orthorhombic WMoIrAg(010) surface (Pmm2), 6.7 Å thick layer by r2SCAN => mean distance to the nearest neighbour 2.660 Å, distance between the film's outermost nuclei 4.743 Å, shortest distance between two atoms 2.615 Å
rhombohedral CdCl2 (R-3m), 2D sheet, 3 ML by r2SCAN+D3(BJ) => mean distance to the nearest neighbour 2.643 Å, height between the outermost atoms 14.65 Å, mean spacing of the layers 5.878 Å
IrPd8 (I4/mmm), (001) surface, 3.9 Å film by r2SCAN => mean distance to the nearest neighbour 2.586 Å, distance between the film's outermost nuclei 2.369 Å, shortest distance between two atoms 2.574 Å
BaGaTaO5 (C2/c), (010) surface, 9.4 Å film by HSE06 => mean distance to the nearest neighbour 1.896 Å, distance between the film's outermost nuclei 8.424 Å, shortest distance between two atoms 1.672 Å